1. ordered InTe0.5S2.5 [P1]: r2SCAN+rVV10 bandgap pressure coefficient αP -53.1 meV/GPa, computed change in band gap per unit volumetric strain 0.99 eV, computed logarithmic volume derivative of the minimum direct bandgap 1.93 eV, bulk modulus −V(∂P/∂V) 18.7 GPa
2. In2Te2S [Imm2]: r2SCAN+rVV10 bandgap pressure coefficient αP -11.8 meV/GPa, computed change in band gap per unit volumetric strain 0.27 eV, computed logarithmic volume derivative of the minimum direct bandgap 0.27 eV, bulk modulus −V(∂P/∂V) 23.1 GPa
3. CaLaV2O6 [Pm]: r2SCAN+U bandgap pressure coefficient αP -13.0 meV/GPa, computed change in band gap per unit volumetric strain 2.42 eV, computed logarithmic volume derivative of the minimum direct bandgap 1.59 eV, d ln μ/d ln V of the magnetic moment μ 0.36, bulk modulus −V(∂P/∂V) 186 GPa
4. C6H4LiNO3 [C2/c]: r2SCAN+rVV10 bandgap pressure coefficient αP -62.3 meV/GPa, computed change in band gap per unit volumetric strain 0.98 eV, computed logarithmic volume derivative of the minimum direct bandgap 1.24 eV, bulk modulus −V(∂P/∂V) 15.7 GPa